Simulation summary

RbEuBi [P4/nmm] was studied in r²SCAN+rVV10 (remark: the magnetic order is undecided), where its magnetization M equals 2.33 Bohr magnetons per atom.

Within r²SCANh, TlBa₄Cu₃O₈ [I4/mmm] is found to have a magnetization M of 0.00 Bohr magnetons per atom.

NiCoPt₂O₆ [Cmmm] was studied in DFT-HSE06, where its magnetization M equals 0.00 Bohr magnetons per atom.

AgP₃ [I-42d] was studied in r²SCAN+rVV10, where its magnetization M equals 0.00 Bohr magnetons per atom.